DFT results

[SevenNet-l3i5+D3(BJ) (machine-learned potential)] TiSHBr (No. 160) (remark: without LO-TO splitting): maximum zone-center phonon frequency (no LO-TO splitting) = 1657 1/cm
[MACE-MPA-0 (machine-learned potential)] Ni2AuAl4 (R-3m) (remark: without LO-TO splitting): maximum zone-center phonon frequency (no LO-TO splitting) = 316 1/cm